Calculated properties

With DFT (PBEsol), we obtain for a (11-20)-oriented Na3I2Br surface (No. 187) (6.5 Å thick) a surface energy of 0.2 J/m2.